Computed values

formula; space group; functional; remark; calculated band gap [eV]
mercury telluride HgTe6; C2; DFT-HSE06; -; 1.08
ZnAlSbSe; Pmn2_1; DFT-HSE06; -; 1.59
strontium platinum phosphide SrPt4P6; C2/c; DFT-r2SCAN; -; 0.53
lithium germanide Li5Ge4; Amm2; DFT-PBEsol; -; 0.00
Rb2BaPb2UO9; P-3m1; DFT-HSE06; -; 1.96
LaDyTi2O5S2; Cmmm; DFT-HSE06; 4f levels left out; 1.95
tin tungsten sulfide Sn2WS2; P-6m2; vdW-DF-cx; -; 0.00
yttrium tin sulfide Y2SnS5; Imm2; DFT-r2SCAN; -; 1.77